First-principles data

Ru (P63/mmc), free-standing 0.47 nm thick (10-10) film, 4 atomic layers, both faces Ru-terminated and cut 0.78 Å above the next layer, 300 K, current along [0001] by RPBE on rescaled r2SCAN geometries (remark: not checked against measurements) → G_ball/W (ΔEF = -0.2 eV) 10.6 G₀/nm, G_ball/W (ΔEF = -0.1 eV) 10.1 G₀/nm, G_ball/W (ΔEF = +0.1 eV) 11.9 G₀/nm, G_ball/W (ΔEF = +0.2 eV) 9.33 G₀/nm
Cu (Fm-3m), free-standing 0.72 nm thick (100) film, 4 atomic layers, with 7.8 N atoms/nm² adsorbed in an ordered layer on the top face, 300 K, current along [011] by r²SCAN (remark: not checked against measurements; the adsorbed layer is unstable against desorbing as molecules) → Sharvin conductance per unit width 4.93 G₀/nm, Sharvin conductance per unit area 0.534 ×10¹⁵ S/m², ballistic conductance per area normalized to the bulk value 0.455, conductivity relative to bulk at the same constant relaxation time 0.330, ballistic conductance normalised by that of the bare film for the same transport direction 0.435
platinum monosilicide (PtSi) (Pnma), freestanding 0.18-nm-thick (010)-oriented thin film, thickness 1 ML, temperature 300 K, current direction [100] by PBEsol + non-self-consistent spin-orbit coupling on rescaled r2SCAN geometries (remark: not checked against measurements; as cut, the layer is separate chains rather than a bonded sheet; partly reconstructed from the ideal cut) → G_ball/W (ΔEF = -0.2 eV) 1.63 G₀/nm, G_ball/W (ΔEF = -0.1 eV) 1.27 G₀/nm, G_ball/W (ΔEF = +0.1 eV) 0.707 G₀/nm, G_ball/W (ΔEF = +0.2 eV) 0.859 G₀/nm
elemental silver (Ag) (Fm3̄m), freestanding 1.74-nm-thick (110)-oriented thin film, 12-monolayer film, J ∥ [001], 300 K by RPBE on rescaled r2SCAN geometries (remark: not checked against measurements) → Sharvin conductance per unit width 16.9 G₀/nm, Sharvin conductance per unit area 0.732 ×10¹⁵ S/m², ballistic conductance per area normalized to the bulk value 0.890, conductivity relative to bulk at the same constant relaxation time 0.730
CoAl (Pm-3m), free-standing 2.99 nm thick (110) film, 15 atomic layers, 300 K, current along [1-10] by RPBE on rescaled PBEsol geometries (remark: not checked against measurements) → Sharvin conductance per unit width 13.9 G₀/nm, Sharvin conductance per unit area 0.355 ×10¹⁵ S/m², ballistic conductance per area normalized to the bulk value 0.847, conductivity relative to bulk at the same constant relaxation time 0.707
AlIr (Pm3̄m), freestanding 0.45-nm-thick (100)-oriented thin film, 3 atomic layers thick, Al-terminated top and bottom, current in the [011] direction at 300 K by PBEsol + non-self-consistent spin-orbit coupling on rescaled r2SCAN geometries (remark: not checked against measurements) → G_ball/W (ΔEF = -0.2 eV) 4.06 G₀/nm, G_ball/W (ΔEF = -0.1 eV) 4.62 G₀/nm, G_ball/W (ΔEF = +0.1 eV) 5.18 G₀/nm, G_ball/W (ΔEF = +0.2 eV) 5.09 G₀/nm
ruthenium monosilicide (RuSi) (Pm3̄m), freestanding 0.73-nm-thick (100)-oriented thin film, 5 atomic layers thick, Si-terminated top and bottom, current in the [010] direction at 300 K by PBEsol on rescaled r2SCAN geometries (remark: not checked against measurements) → Sharvin conductance per unit width 8.68 G₀/nm, Sharvin conductance per unit area 0.924 ×10¹⁵ S/m², ballistic conductance per area normalized to the bulk value 2.03, conductivity relative to bulk at the same constant relaxation time 0.820, G↑/(G↑ + G↓) in the ballistic limit (↑ = majority spin) 46 %
metallic rhodium (Rh) (Fm3̄m), freestanding 0.67-nm-thick (110)-oriented thin film, 5 atomic planes, ordered array of 9.8 N adatoms per nm² on the upper surface, at 300 K, current flow in the [11̄0] direction by RPBE on rescaled r2SCAN geometries (remark: not checked against measurements; functionals differ widely on its moments) → Sharvin conductance per unit width 11.4 G₀/nm, Sharvin conductance per unit area 1.30 ×10¹⁵ S/m², ballistic conductance per area normalized to the bulk value 0.576, conductivity relative to bulk at the same constant relaxation time 0.314, ballistic conductance normalised by that of the bare film for the same transport direction 0.765